{"compound": "interstitial H near the interface of orthorhombic Hf0.5Zr0.5O2(100) on amorphous Al2O3", "system": "1.4 Å into the orthorhombic Hf0.5Zr0.5O2 from interface 1, bonded to 1 O + 1 Zr at charge +1, bonded to 2 Hf + 1 Zr at charge -2", "method": "TASK", "remark": "one site in one model; one charge is only metastable; the same calculation in HSE06 missed its lab check", "ε(-1/-2) − E_VBM (orthorhombic Hf0.5Zr0.5O2) [eV]": 5.80}